{"compound": "hydrogen-passivated silicon (110) surface outside the reaction site", "system": "reaction AsH2C(CH3)3(g) → AsHC(CH3)3* + H* (dissociative adsorption) at two top atoms that surface each other across a trough (bare Si and bare Si), surface cell area 1.25 nm²", "method": "r²SCAN+rVV10", "remark": "not checked against measurements", "E_rxn (product vs. separated reactants) [eV]": -2.64}